bare Ru(0001) slab, reaction C5HF6O2* + H2 → Hhfac + H* at a full inhibitor layer of hexafluoroacetylacetone (enol) (bound by Hhfac → C5HO2F6* + ½ H2; 2.5 per nm²), 1.57 nm² cell, gas at 10 Pa; transition-state theory on rev-vdW-DF2//r2SCAN+rVV10 (remark: r2SCAN+rVV10 missed its lab check on layers' densities and losses; the adsorbed molecule has a nearly broken bond; the loss may only thin the layer; with estimated vibrations); log10 of the net rate per site in s⁻¹, ignoring competing reactions (150 °C) -4.0; log10 of the net rate per site in s⁻¹, ignoring competing reactions (250 °C) -1.3; log10 of the net rate per site in s⁻¹, ignoring competing reactions (350 °C) 0.2; log10 of the net rate per site in s⁻¹, ignoring competing reactions (450 °C) 0.7